First-principles data

β-Ga2O3 (C2/m), Al on Ga's site next to Fe on Ga's site, charge 0, spin 5/2, on the Ga site with 6 O at a mean 2.00 Å and the Ga site with 6 O at a mean 2.00 Å, about C1 symmetry, nucleus: Ga with 4 O at 1.83 to 1.86 Å, 3.3 Å from the atom with the most spin; r2SCAN on HSE06 geometries; ⁶⁹Ga quadrupole coupling constant 14.3 MHz; ∫(ρ↑ − ρ↓) dV over the atom's Voronoi cell 0.007 electrons
alpha-gallium(III) nitride, Sc_Ga–Va_Ga, charge 0, spin 3/2, about Cs symmetry, nucleus: Ga with 4 N at 1.92 to 1.95 Å, 1.92 Å from the atom with the most spin, mean of 2 alike; r2SCAN on HSE06 geometries; ⁶⁹Ga quadrupole coupling constant 9.88 MHz; ∫(ρ↑ − ρ↓) dV over the atom's Voronoi cell -0.006 electrons
rocksalt magnesia, F_O–Ga_Mg, charge +1, spin 1/2, about C4v symmetry, nucleus: Ga with 5 O at 1.94 to 2.15 Å, part of the defect and with the most spin; PBEsol on HSE06 geometries (remark: this charge is never the stable one); ⁶⁹Ga quadrupole coupling constant -16.2 MHz; ∫(ρ↑ − ρ↓) dV over the atom's Voronoi cell 0.356 electrons